crystal & space group & system & functional & remark & result \\
\hline
α-Al₂O₃ & R3̄c & Ir-on-Al substitution (Ir(Al)), charge -2, spin 1, about C3 symmetry, nucleus: O with 3 Al at 1.77 to 1.89 Å and 1 Ir at 2.13 Å, 2.13 Å from the atom with the most spin, mean of 3 alike & HSE06 & this charge is never the stable one & principal ¹⁷O hyperfine value (smallest in size) -18.2 MHz; principal ¹⁷O hyperfine value (middle in size) -18.7 MHz; principal ¹⁷O hyperfine value (largest in size) -33.2 MHz; core-polarization part of the isotropic ¹⁷O hyperfine coupling 3.29 MHz \\
Si(SiH₃)F₂-H + H₂O₂ + NH₃ reaction in water oxidizing the Si-H bond (silicon cluster model) & - & 3 further explicit waters, etchant at 1 mol/L, its parts already together, multistep oxidation & ωB97M-V/C-PCM//B3LYP-D4 & this method missed its lab check; probably too high, as this functional overestimates saddles with a long O-O bond & Gibbs energy barrier at 25 °C (largest rise from the reactants or any minimum reached first, even off the path) 74.7 kJ/mol; log10 of the Eyring rate per bond in s⁻¹ (25 °C, 1 mol/L of preassociated etchant) -0.3 \\
monoclinic HfO2 & P21/c & Tc on Hf's site, charge 0, spin 3/2, about C1 symmetry, nucleus: Tc with 6 O at 1.93 to 2.16 Å, part of the defect and with the most spin & HSE06 & transition-metal guests' couplings missed their lab check; the orbital term is left out, and may be large & isotropic ⁹⁹Tc hyperfine coupling a -344 MHz; axial ⁹⁹Tc hyperfine coupling b (A∥ = a + 2b) 8.02 MHz \\
w-AlN & - & Be-on-Al substitution adjacent to a vacancy on the N sublattice (Be(Al)–V(N)), charge +2, Cs symmetry & RPBE at r²SCAN's lattice & - & mean distance from Be to 3 N neighbours (for the defect's Be, 72-site cell, one k-point) 1.694 Å \\
bare, siloxane-bridged (0001) surface of α-quartz SiO₂ & - & reaction ZrCp(NMe2)3 → Zr(C5H5)(NMe2)2* + NMe2* (dissociative adsorption), 1.44 nm² cell & r²SCAN+rVV10 & the saddle may be that of another motion & zero-point correction to the activation barrier (from the adsorbed state) 0.02 eV; zero-point correction to the transition-state energy (relative to the separated reactants) 0.03 eV \\
amorphous In-Zn oxide (In:Zn = 1:3) & - & O atom (bonded to 2 In and 2 Zn; 3.67 Å from the defect) at interstitial H (charge -1; as H on metal; nearest metals Zn at 1.6 Å, Zn at 1.7 Å, Zn at 2.7 Å, In at 2.9 Å and Zn at 3.2 Å) & r2SCAN & not checked against measurements; a learned potential made the glass; usually not the lowest form at this charge; includes a lasting rearrangement of the glass; without the cell's charged background, about 0.2 eV higher per unit of positive charge; with the core hole its sign may differ & initial-state O 1s binding-energy shift (relative to its element's mean in the defect-free film) -0.60 eV; initial-state O 1s binding-energy shift (relative to the same atom without the defect) 0.02 eV \\
amorphous In-Zn-O with In:Zn = 2:1 & - & In atom (bonded to 6 O; to 5 O without the defect; 3.83 Å from the defect) at interstitial H (charge -1; as H on metal; nearest metals In at 1.8 Å, In at 1.9 Å, Zn at 2.6 Å, In at 3.2 Å and Zn at 3.5 Å) & HSE06 on r²SCAN geometries & such values missed their lab check, which had only other elements; a learned potential made the glass; usually not the lowest form at this charge & quadrupole coupling C_Q of ¹¹⁵In -127 MHz \\
Ti_n cluster (n = 3) adsorbed on a 1T-phase PtSe₂ monolayer & - & lowest form found, including any reaction with the surface & r²SCAN+rVV10 & this method missed its lab check; an atom lies within the surface; it reacts with the surface, and a lower structure may well be missing & binding energy per atom against isolated adatoms (positive if bound) 0.65 eV; energy per atom relative to the bulk metal -1.38 eV; binding energy per atom against free atoms (positive if bound) 6.26 eV \\
NH₃_ads + I_ads → NH₂_ads + HI_ads on the ScSi(010) surface (axes c < a < b) terminated by both Sc and Si & - & - & optB88-vdW//rev-vdW-DF2 & not checked against measurements & reaction energy (each species adsorbed separately) 1.66 eV \\
gaseous PtF6 & - & name: platinum hexafluoride & binary-encounter-Bethe (BEB) theory on G0W0 levels//ωB97X-D3(BJ) & not checked against measurements & electron-impact ionization rate coefficient (Maxwellian electrons, kT = 2 eV) 2.7e-17 m³/s; electron-impact ionization rate coefficient (Maxwellian electrons, kT = 3 eV) 4.8e-16 m³/s; electron-impact ionization rate coefficient (Maxwellian electrons, kT = 5 eV) 5.7e-15 m³/s; electron-impact ionization rate coefficient (Maxwellian electrons, kT = 10 eV) 4.7e-14 m³/s \\
zincite (ZnO) & - & Pt-on-Zn substitution (Pt(Zn)), net spin 0 μB at charge 0 and 1 μB at charge -1, in a metastable form at charge 0 & r2SCAN & one charge would lose its carrier to a band; such barriers missed their lab check, and real ones can be far lower & classical capture barrier from the configuration-coordinate curves (electron capture at charge 0) 0.18 eV; classical capture barrier from the configuration-coordinate curves (hole capture at charge -1) 0.23 eV \\
clean Rh(111) surface & - & C atom (bonded to 2 H, N and C) of intact adsorbed HNEtMe, coverage 1.01 per nm² & RPBE ΔSCF on r²SCAN+rVV10 geometries & not checked against measurements & core-level C 1s binding-energy shift (relative to C bonded to 2 H, N and C in gaseous HNEtMe, after adding the adsorbate-free surface's work function) -0.62 eV \\
reaction AlH3(N(CH3)3)* → AlH3* + N(CH3)3* on Al-terminated γ-TiAl(110) precovered with 6.6 I per nm² & - & 1.37 nm² cell & r²SCAN+rVV10//rev-vdW-DF2 & the same calculation in rev-vdW-DF2 missed its lab check on clean surfaces' barriers; the surface itself rearranges; the layer rearranges into a higher form than its reference, and a lower one may exist; may include a further rebuilding of the surface; any barrier to entering the layer is left out; no saddle, and the path may rise further; the slab's lower magnetic state isn't used & energy of the proposed path's top relative to the gas-phase reactant -0.12 eV \\
zircon-type HfSiO₄ & - & Ti-on-Hf substitution adjacent to a vacancy on the O sublattice (Ti(Hf)–V(O)), charge -2, spin 1, about Cs symmetry, nucleus: Hf with 7 O at 2.07 to 2.27 Å, 3.28 Å from the atom with the most spin & HSE06 & hardly checked against measurements for such a metal; the isotropic part lacks core polarization & isotropic ¹⁷⁷Hf hyperfine coupling a 7.25 MHz; axial ¹⁷⁷Hf hyperfine coupling b (A∥ = a + 2b) 1.43 MHz \\
bare Nb(110) surface & - & ordered monolayer of the phosphonic acid C8H19O3P (R-PO(OH)2 → RPO3H* + ½ H2, R = octyl), 3.72 molecules per nm², 2 per cell & rev-vdW-DF2 & this kind of calculation missed its lab check; such tilts were far too large & mean tilt of the tails from the surface normal 49 degrees \\
WC & P6̄m2 & vacancy-assisted K migration, on W's site, paired with a vacancy of W, rich limits set by the pure elements or spontaneous vacancies, ignoring other compounds & r2SCAN & this method missed its lab check; may not be converged with the cell's size; diffusion in real samples may be far faster & activation energy of diffusion with equilibrium vacancies (W-rich) 8.47 eV; activation energy of diffusion with equilibrium vacancies (C-rich) 8.01 eV \\
Si-I & - & substitutional Ga impurity adjacent to an interstitial Ni atom (Ga(Si)–Niᵢ), charge 0, spin 1/2, about Cs symmetry, nucleus: Ga with 4 Si at 2.36 to 2.55 Å and 1 Ni at 2.37 Å, part of the defect, 2.37 Å from the atom with the most spin & r²SCAN on HSE06 geometries & - & net spin on the atom (in its Voronoi cell) 0.101 electrons \\
NH₂- and NH-covered beta-phase Si₃N₄(0001) (6.0 and 6.0 per nm², respectively) & - & C atom (in a molecule with no bond to the surface; bonded to 3 H and C; one of 9 alike) of intact adsorbed Ta(NtBu)(NEt2)3, coverage 0.67 per nm² & r²SCAN ΔSCF on r²SCAN+rVV10 geometries & its lab check passed, but had no case like this & core-level C 1s binding energy (from the vacuum level of the adsorbate-free surface, calibrated to one measured line) 289.13 eV \\
gaseous Ti(GeH3)(NMe2)3 & - & name: tris(dimethylamido)(germyl)titanium & binary-encounter-Bethe (BEB) theory on Hartree-Fock orbitals with an ωB97M-V threshold & not checked against measurements & total electron-impact ionization cross section at 8 eV 0.00261 Å²; total electron-impact ionization cross section at 10 eV 0.635 Å²; total electron-impact ionization cross section at 12 eV 2.00 Å²; total electron-impact ionization cross section at 15 eV 4.99 Å²; total electron-impact ionization cross section at 20 eV 11.5 Å²; total electron-impact ionization cross section at 30 eV 21.4 Å² \\
clean Ir(111) surface & - & O atom (in CO; bonded to C) of the adsorbed product of the step CCTBA → CO* + C11H10Co2O5* (CCTBA dissociates at its Co-C bond), coverage 0.98 per nm² & r²SCAN ΔSCF on r²SCAN+rVV10 geometries & not checked against measurements; the product may have lower forms & core-level O 1s binding-energy shift (relative to O bonded to C in gaseous CCTBA, after adding the adsorbate-free surface's work function) -3.90 eV; initial-state part of the O 1s shift (relative to O bonded to C in gaseous CCTBA, after adding the adsorbate-free surface's work function) -0.88 eV; final-state (screening) part of the O 1s shift (relative to O bonded to C in gaseous CCTBA, after adding the adsorbate-free surface's work function) -3.02 eV \\
ZrHfO₄ & P1̄ & Sr-on-Hf substitution (Sr(Hf)), an ordered alloy & r2SCAN & - & unpaired electrons (charge 0) 0.0; unpaired electrons (charge -1) 1; unpaired electrons (charge -2) 0.0 \\
CH₂OH adsorbed on Ru(0001) precovered with 1.3 dmbd per nm² & - & 1.59 nm² cell, dmbd: 2,3-dimethylbutadiene & RPBE//rev-vdW-DF2 & the same calculation in rev-vdW-DF2 missed its lab check on clean surfaces; the clean surface's cell may differ in width & change in adsorption energy from the clean surface (positive if weaker) 0.16 eV \\
ZrN & Fm3̄m & vacancy-assisted Cd migration, on Zr's site, paired with a vacancy of Zr & r2SCAN & - & Bader charge of Cd (in the lowest state) 1.04 e; magnetic moment of Cd (in the lowest state) 0 μB; relaxation volume (in the lowest state) -1.0 Å³; shortest Cd-N distance (in the lowest state) 2.29 Å \\
fluorinated rutile GeO₂(110) (5.6 nm⁻² terminal F, 5.6 nm⁻² bridging F) & - & etch step *GeF + HF(g) → *GeF-F + H (on 1 O) (HF splitting its H-F bond), 1.07 nm² cell & r²SCAN+rVV10 & other bonds change too; sensitive to the slab's thickness & change in the cell's outward dipole (at the transition state, from the surface before the step) 0.17 e Å \\
intermediate of the gas-phase ligand exchange In(CH3)3 + Al(N(CH3)2)3 → In(N(CH3)2)(CH3)2 + Al(N(CH3)2)2(CH3) & - & singlet, with both the old and the new bonds & ωB97M-V//ωB97X-D3(BJ) & not checked against measurements & enthalpy at 298 K relative to the separated reactants -102.4 kJ/mol \\
amorphous Ga-Zn-O with Ga:Zn = 1:1 & - & O atom (bonded to 1 Ga and 3 Zn at 1.85 to 2.12 Å), defect-free, quenched sample 7 & r2SCAN & such values missed their lab check; a learned potential made the glass & quadrupole coupling C_Q of ¹⁷O 3.03 MHz; field-gradient asymmetry η 0.53 \\
F on O's site in amorphous In2O3 & - & at an O site originally bonded to In at 2.12 Å, In at 2.12 Å, In at 2.18 Å, In at 2.25 Å & HSE06 (relaxed in HSE06) & a learned potential made the glass; not checked against measurements; one site in one model & Fermi level, counted upwards from the conduction band minimum, at which the ion takes two electrons and parts into a neutral O vacancy and a distant ion (charge +1) 0.99 eV \\
4H-SiC & - & S-on-C substitution adjacent to an interstitial N atom (S(C)–Nᵢ), 4H polytype, charge -1, Cs symmetry, local vibrational mode: the only one & PBEsol at r²SCAN's lattice & - & harmonic wavenumber 1005 cm-1 \\
hexagonal La₂O₃ & - & Hf-on-La substitution (Hf(La)), net spin 1 μB at charge 0 and 0 μB at charge -1, in a metastable form at charge 0 & HSE06 & one charge is never the lowest (negative U) & transition level above valence band (0/-1) 4.82 eV; transition level below conduction band (0/-1) 0.42 eV \\
amorphous In-Ga oxide (In:Ga = 3:1) & - & In atom (bonded to 7 O; 3.30 Å from the defect) at interstitial H (charge -1; as H on metal; nearest metals In at 1.7 Å, In at 2.0 Å, In at 3.0 Å, In at 3.3 Å and In at 3.4 Å) & r2SCAN & not checked against measurements; a learned potential made the glass; usually not the lowest form at this charge; without the cell's charged background, about 0.2 eV higher per unit of positive charge; with the core hole its sign may differ & initial-state In 1s binding-energy shift (relative to its element's mean in the defect-free film) -0.10 eV; initial-state In 1s binding-energy shift (relative to the same atom without the defect) 0.04 eV \\
Mo & Im3̄m & (100) cleavage through a layer of substitutional Re on Mo sites, 2.52 Re per nm² or 1 per 4 primitive cells of the plane, neutral cell, cut between atomic planes 1.58 Å apart, with Re on the relaxed surface after cleaving & r2SCAN & r2SCAN probably overstates the clean faces' magnetism & Bader charge of Re -0.70 e; shortest Re-Mo distance 2.457 Å; height of Re above the outermost host atom -0.10 Å \\
inward transport of hydrogen atoms at the (100)-oriented copper surface & - & the most weakly bound atom of an adsorbed layer of 10.2 H atoms/nm² (6 per cell), with the others left on the surface, from its most stable site on the surface to that up to 2.15 Å deep, no tunneling & BEEF-vdW + harmonic transition-state theory on rescaled rev-vdW-DF2 geometries and vibrations & not checked against measurements; metastable, as a structure with another adatom moved lies lower; a lower minimum on the outer side makes the barrier from there higher; rough, as the saddle is mainly a motion of other atoms; the saddle leads to a state with another adatom moved & log10 of the rate constant in s⁻¹ (200 °C) 10.3; log10 of the rate constant in s⁻¹ (300 °C) 10.8; log10 of the rate constant in s⁻¹ (400 °C) 11.2 \\